{"compound": "ordered Hg0.5Zn0.5BeSSe", "space_group": "Cmm2", "method": "GGA-PBEsol", "reciprocal of the direction-averaged inverse hole effective mass [mₑ]": 0.318, "modulus of rigidity (Hill average) [GPa]": 33.09, "E_VRH [GPa]": 86.39, "maximum zone-centre vibrational frequency of the computational cell [cm^-1]": 513.8, "mixing energy relative to HgZn3S2Se2 and HgBe3S2Se2 in the Cmm2 structure [meV per atom]": 1.523, "Poisson's ratio from the Hill-averaged bulk and shear moduli": 0.305}
{"compound": "potassium lithium sulfide KLiS", "space_group": "P-6m2", "method": "GGA-PBEsol", "remark": "without LO-TO splitting", "highest phonon wavenumber at q = 0 (without LO–TO splitting) [cm^-1]": 408}
{"compound": "manganese iron boride MnFeB2", "space_group": "Amm2", "method": "r²SCAN", "heat of formation [eV per atom]": -0.39}
{"compound": "Ir-Pt-Al compound IrPtAl2", "space_group": "P4/mmm", "method": "MACE-MPA-0 (machine-learned potential)", "incompressibility [GPa]": 246}
{"compound": "francium platinum fluoride FrPtF6", "space_group": "R-3m", "method": "GGA-PBEsol", "DOS within ~0.2 eV of EF [states/eV per atom]": 1.643, "modulus of rigidity (Hill average) [GPa]": 3.49, "E_VRH [GPa]": 9.38, "elastic stiffness constant C11 [GPa]": 15.64, "elastic stiffness constant C12 [GPa]": 6.85, "elastic stiffness constant C13 [GPa]": 7.27}
{"compound": "Zr-Cu-Ga compound ZrCu2Ga", "space_group": "Fm-3m", "method": "PET-OMat-S (machine-learned potential)", "softest optical mode frequency at q = 0 (negative if unstable) [cm^-1]": 136.5}
{"compound": "rocksalt MgTe", "system": "+1.5% biaxial strain parallel to (111)", "method": "r²SCAN", "orientation-averaged phonon thermal conductivity at 300 K [W/m·K]": 3.375, "phonon thermal conductivity κph in the plane normal to c at 300 K [W/m·K]": 3.233, "c-axis κ_lat at 300 K [W/m·K]": 3.658, "average κL at 300 K (isotopically pure) [W/m·K]": 3.416}
{"compound": "La-Ta-Nb-Ru compound LaTaNbRu3", "space_group": "I4/mmm", "method": "HSE", "incompressibility [GPa]": 178}
{"compound": "lanthanum palladium antimonide LaPdSb", "space_group": "F-43m", "system": "constrained to the ErPdSb lattice", "method": "HSE", "remark": "without LO-TO splitting", "highest phonon wavenumber at q = 0 (without LO–TO splitting) [cm^-1]": 182}
{"compound": "Hf-Ru-Rh-Ga compound HfRuRhGa", "space_group": "F-43m", "system": "+4.5% biaxial strain parallel to (001)", "method": "SCAN", "cell volume per atom [Å3/atom]": 15.7}
{"compound": "YSeO3F", "space_group": "P2_1/m", "system": "uniaxial strain ε = +1.5% along [100]", "method": "MS-PBEl", "calculated band gap [eV]": 4.44}
{"compound": "ZnGeSe3", "space_group": "R-3", "method": "BLYP", "DOS within ~0.2 eV of EF [states/eV per atom]": 0.091}
{"compound": "barium strontium lead telluride Ba2SrPbTe4", "space_group": "P2/m", "method": "PET-MAD-S 1.6 (machine-learned potential)", "modulus of rigidity (Hill average) [GPa]": 19.93, "E_VRH [GPa]": 50.16, "Poisson's ratio from the Hill-averaged bulk and shear moduli": 0.258, "vL (polycrystal) [km/s]": 3.290, "polycrystalline transverse sound velocity [km/s]": 1.878, "elastic-constant Debye temperature TD [K]": 182.2}
{"compound": "PdAuNiSn2", "space_group": "P3m1", "method": "DFT-LDA", "heat of formation [eV per atom]": -0.22}
{"compound": "AgInGeTe3S", "space_group": "P1", "method": "GGA-PBEsol", "cell volume per atom [Å3/atom]": 30.4}
{"compound": "Hf-Pt-Ni-Ga compound HfPtNiGa", "space_group": "F-43m", "method": "PET-OMat-S (machine-learned potential)", "heat of formation [eV per atom]": -0.71}
{"compound": "CsAlC2S5O", "space_group": "P1", "method": "GGA-PBEsol", "modulus of rigidity (Hill average) [GPa]": 13.59, "E_VRH [GPa]": 35.26, "maximum zone-centre vibrational frequency of the computational cell [cm^-1]": 1324, "mixing energy relative to CsAlC2O6 and CsAlC2S6 in the R-3 structure [meV per atom]": 36.32, "Poisson's ratio from the Hill-averaged bulk and shear moduli": 0.297, "vL (polycrystal) [km/s]": 4.102}
{"compound": "lanthanum indium germanide La2InGe", "space_group": "Fm-3m", "method": "DFT-LDA", "cell volume per atom [Å3/atom]": 27.1}
{"compound": "ordered LaRuSi0.75Ge0.25", "space_group": "I4mm", "system": "at 0.5 gigapascals", "method": "GGA-PBEsol", "cell volume per atom [Å3/atom]": 20.8}
{"compound": "CdHg3Te4", "space_group": "Pmm2", "method": "GGA-PBEsol", "softest optical mode frequency at q = 0 (negative if unstable) [cm^-1]": 20.28}
{"compound": "La3CuNi", "space_group": "Cmcm", "method": "HSE12s", "DOS within ~0.4 eV of EF [states/eV per atom]": 0.947}
{"compound": "gallium aluminum nitride Ga5AlN6", "space_group": "P3m1", "method": "GFN1-xTB (tight binding)", "cell volume per atom [Å3/atom]": 12.8}
{"compound": "barium zinc gallium silicide BaZn2GaSi", "space_group": "I4mm", "method": "r²SCAN", "DOS within ~0.2 eV of EF [states/eV per atom]": 0.319}
{"compound": "Ca2MgAsSb", "space_group": "Cmc21", "method": "HSE", "calculated Eg (direct) [eV]": 1.800}